{"formula": "protactinium plutonium oxide (Pa2PuO7)", "sg": "R-3m, No. 166", "xc": "HSE06", "calculated minimum direct energy gap [eV]": 3.13}
{"formula": "Sr2Cu(AsO4)2", "sg": "C2/m, No. 12", "xc": "HSE06", "calculated minimum direct energy gap [eV]": 4.29}
{"formula": "rubidium lithium manganese bromide (RbLiMnBr4)", "sg": "P2_1/m, No. 11", "xc": "HSE06", "calculated minimum direct energy gap [eV]": 4.72}
{"formula": "cerium iron iodide (CeFeI6)", "sg": "P-31m, No. 162", "xc": "HSE06", "calculated minimum direct energy gap [eV]": 1.57, "calculated band gap in the presence of spin-orbit coupling [eV]": 1.49}
{"formula": "Ga2Se3", "sg": "P6122", "expt.": "Ga2Se3 (α, sphalerite, F-43m): smallest direct gap 2.1 eV; Ga2Se3 (β, Cc): band gap 1.96 eV (300 K, indirect, electroabsorption)", "xc": "HSE06", "calculated minimum direct energy gap [eV]": 2.13, "calculated band gap in the presence of spin-orbit coupling [eV]": 2.10}
{"formula": "Nd3NS3", "sg": "Pnma, No. 62", "xc": "HSE06", "remark": "4f levels left out", "calculated minimum direct energy gap [eV]": 2.02}
{"formula": "bismuth manganese chromium oxide (BiMnCrO6)", "sg": "P4_2nm, No. 102", "xc": "HSE06", "calculated minimum direct energy gap [eV]": 1.28, "calculated band gap in the presence of spin-orbit coupling [eV]": 1.30}
{"formula": "strontium indium rhenium nitride (Sr2InReN4)", "sg": "P-1, No. 2", "xc": "HSE06", "calculated minimum direct energy gap [eV]": 2.39, "calculated band gap in the presence of spin-orbit coupling [eV]": 2.08, "calculated min. direct gap (incl. SOC) [eV]": 2.37}
{"formula": "sodium molybdenum chloride (NaMoCl6)", "sg": "P4_2/m, No. 84", "xc": "HSE06", "calculated minimum direct energy gap [eV]": 1.48}
{"formula": "Zn6VO4(PO4)3", "sg": "P1, No. 1", "xc": "HSE06", "calculated minimum direct energy gap [eV]": 5.21, "calculated band gap in the presence of spin-orbit coupling [eV]": 5.19}
{"formula": "Sr2MnN3", "sg": "Cmce", "xc": "r2SCAN", "calculated minimum direct energy gap [eV]": 0.51}
{"formula": "Eu2SF2", "sg": "P-3m1, No. 164", "xc": "HSE06", "calculated minimum direct energy gap [eV]": 2.30}